I2Br (space group C2) (+1% uniaxial strain along [100], other dimensions held) was studied in SOGGA (remark: doubtful), where its hole mass (harmonic mean over directions) equals 0.979 m_e.